Computed values

Crystal, Symmetry, Case, Theory, Ionization potential [eV], measured
(11-20)-oriented BaS surface, P6_3/mmc, 6.6 Å film, HSE06@PBE, 4.51, "BaS (cubic, Fm-3m): ionisation energy = 4.9 eV (298 K, photoelectric threshold)"
(11-20)-oriented N3TiVZr surface, P3m1, 9.1 Å film, r²SCAN, 2.82, -